Calculated properties

Compound & Space group & System & Method & Remark & Result \\
\hline
Nb2Ga3Al3 & P-4m2, tetragonal & neutral V(Ga) defect (site 3 of 3), vs. pure elements, 32 atoms/cell & HSE06 & doubtful: it includes the strain energy of another functional's geometry & formation energy 2.60 eV \\
MnFe2Ni & P3m1 & (11-20) surface, 7.3 Å film & MACE-MPA-0 (machine-learned potential) & - & surface energy 2.47 J/m² \\
Rh2Ga2Ge & P-3m1, trigonal & - & PBEsol & - & density of states within about 0.4 eV of the Fermi level 0.518 states/eV per atom \\
Pb5SSe2Te2 & Imm2, orthorhombic & (010) surface, 9.3 Å thick film & PBEsol & - & electron affinity 3.91 eV \\